1. DyNiB4 (space group I4/mmm), (211) surface, no spin: r2SCAN surface energy 2.40 J/m²
2. (051) Al2GaZn4Au3Li10As10 surface (space group C222): r2SCAN surface energy 0.55 J/m²
3. (110) magnesium niobate surface (space group P4_2/mnm): r2SCAN surface energy 1.03 J/m²
4. ZrAg2 (space group I4/mmm), (110) surface: r2SCAN surface energy 1.35 J/m²
5. (010) AgSi2P3 surface (space group Cmc2_1): r2SCAN+rVV10 surface energy 0.82 J/m²
6. (01-11) AlMnLiF6 surface (space group P321): r2SCAN+U surface energy 0.75 J/m²
7. (102) Al2BeSiP4 surface (space group I-4): r2SCAN surface energy 1.11 J/m²
8. (110) RhPS surface (space group P2_13): r2SCAN+rVV10 surface energy 2.10 J/m²
9. (111) mercurous molybdate surface (space group P2_1/c): r2SCAN surface energy 0.21 J/m²
10. (010) Ti2Sc6O13 surface (space group Amm2): LDA surface energy 1.01 J/m²
11. Fe2Se3S (space group P21), (110) surface, no spin: r2SCAN+rVV10 (remark: may be polar) surface energy 1.32 J/m²
12. ScGaAl2 (space group P4/mmm), (101) surface: r2SCAN surface energy 1.39 J/m²
13. Ga2Te (space group P42/ncm), (112) surface: r2SCAN (remark: may be polar) surface energy 0.54 J/m²
14. (01-15) NbTaScCaO3N3 surface (space group R3): r2SCAN (remark: may be polar) surface energy 1.62 J/m²
15. (110) WLi2SiN4 surface (space group I-4): r2SCAN surface energy 1.66 J/m²
16. (110) ZnTlKSiTe4 surface (space group I222): r2SCAN surface energy 0.17 J/m²
17. (11-23) Cu3K2Se3 surface (space group P6_3/mcm): r2SCAN+rVV10 surface energy 0.40 J/m²
18. (0001) TaKO2 surface (space group P6_3/mmc): r2SCAN surface energy 0.40 J/m²
19. (103) V3NbO surface (space group P4/mmm): PBEsol (remark: perhaps lowered by a distortion) surface energy 3.03 J/m²
20. Sc3O4 (space group Cmmm), (010) surface: r2SCAN surface energy 1.03 J/m²
21. (001) AlNaKRbH2F4 surface (space group P4_2/mmc): r2SCAN surface energy 0.46 J/m²
22. (010) Zn2Ge5N8 surface (space group Pmn2_1): r2SCAN surface energy 1.25 J/m²
23. (221) Ir3ScB surface (space group Pm-3m): r2SCAN+rVV10 surface energy 2.63 J/m²
24. Tl2MgNiGaAl9F36 (space group P-1), (10-1) surface: r2SCAN (remark: may be polar) surface energy 0.94 J/m²
25. Mg8Ni3Mn2O13 (space group P1), (13-2) surface: r2SCAN+U surface energy 1.03 J/m²
26. (110) PdAg2O3 surface (space group Imma): r2SCAN surface energy 0.59 J/m²
27. β-TeO2 (space group Pbca), (106) surface: r2SCAN+rVV10 surface energy 0.34 J/m²
28. (110) TlCs2As7 surface (space group P2_12_12_1): r2SCAN+rVV10 surface energy 0.21 J/m²
29. (11-26) In4Ag3NaS8 surface (space group R-3m): r2SCAN (remark: perhaps lowered by a distortion) surface energy 0.46 J/m²
30. (130) MgBa2AsP surface (space group Cmc2_1): r2SCAN+rVV10 surface energy 0.70 J/m²
31. Zr2CoNiGeSb (space group I212121), (010) surface, no spin: r2SCAN surface energy 1.97 J/m²
32. Be2SiC2 (space group P-4m2), (100) surface: r2SCAN surface energy 1.89 J/m²